Calculated properties

| Crystal | Space group | Case | Functional | Remark | Result |
|---|---|---|---|---|---|
| Cr1 O4 Ti1(100) surface | Cmmm | 6.4 Å thick film | optB88-vdW | doubtful: it includes the strain energy of another functional's geometry | surface energy 0.84 J m⁻² |
| cubic Mo4GaS8 | - | - | DFT-PBEsol | - | highest spin magnetic moment among all atomic sites 0.085 μB |
| C2 Si1 Zr1(11-20) surface | P3m1 | 8.2 Å thick film | rev-vdW-DF2 | doubtful: the cells may differ in a second way, such as a distortion that only some of them made, so their differences needn't come from the stated change | theoretical Eg^dir 0.513 eV |
| zincblende silicon carbide | - | substitutional Ga impurity at the Si site, sublattice concentration 1/16 | DFT-PBE | doubtful | mean dopant-site bond length (CN = 4) 2.037 Å |